## SbRhF6 in R-3
GGA-PBEsol results
electron effective mass m*: 0.84 m_0

## Cd₄SSe₂Te in I-42m
HISS+SOC results
electron effective mass m*: 0.13 m_0

## ZrTeSe₄ in C2/m
optB88-vdW results
electron effective mass m*: 0.12 m_0

## KYSSe in R3m
r²SCAN results
electron effective mass m*: 0.56 m_0

## LiAl2NbO6 in R3
mTASK results
remark: doubtful
electron effective mass m*: 2.88 m_0

## CuYOSe in P4/nmm
LDA+U results
electron effective mass m*: 0.25 m_0

## HgTl₂SnI₄ (mercury thallium tin iodide) in C2/m
HSE results
remark: doubtful
electron effective mass m*: 0.32 m_0

## Na3TaO4 in C2/m
r2SCAN+D3(BJ)-ATM results
remark: doubtful
electron effective mass m*: 1.06 m_0

## TlAuI₃Br in Cc
rVV10 results
remark: doubtful: the gap is so narrow that the bands may be inverted
electron effective mass m*: 0.39 m_0

## SrMg3Si2 in Pn-3m
r²SCAN results
remark: doubtful: the gap is so narrow that the bands may be inverted
electron effective mass m*: 0.18 m_0

## Sr₂CrNbO₆ (strontium chromium niobium oxide) in C2/m
GGA-PBEsol results
remark: not the ground state
electron effective mass m*: 0.57 m_0

## ordered Mg₀.₄Zn₀.₆Se in I-4m2
optB86b-vdW results
electron effective mass m*: 0.13 m_0

## Al₄CS₂O₂ in Cmc2₁
LDA results
electron effective mass m*: 0.34 m_0

## Pb₃Ge₃S₂Se₂Te₂ in Cm
r²SCAN results
electron effective mass m*: 0.31 m_0

## Fr₄ZnAs₂ (francium zinc arsenide) in R-3m
SCAN results
electron effective mass m*: 0.22 m_0

## Mg3Zn5S5Te3 in P3m1
r²SCAN results
electron effective mass m*: 0.24 m_0

## half-Heusler BiRhHf
r2SCAN+rVV10 results
electron effective mass m*: 0.19 m_0

## Ba₂Bi₂S₅ (barium bismuth sulfide) in C2/m
r²SCAN results
electron effective mass m*: 0.37 m_0

## FrMnBr₃ (francium manganese bromide) in P6₃/mmc
r²SCAN results
remark: not the ground state
electron effective mass m*: 1.51 m_0

## CdCaOS in P6₃mc
r²SCAN results
electron effective mass m*: 0.29 m_0

## PbHg₄S₅ (lead mercury sulfide) in Imm2
GGA-PBEsol results
electron effective mass m*: 0.52 m_0

## Mg₂CdZn₂S₅ (magnesium cadmium zinc sulfide) in R3m
vdW-DF-cx results
electron effective mass m*: 0.19 m_0

## In₂CdSiAs₂P₂ in Fmm2
GGA-PBEsol results
electron effective mass m*: 0.06 m_0

## titanium orthosilicate in C222₁
WC results
remark: doubtful
electron effective mass m*: 3.59 m_0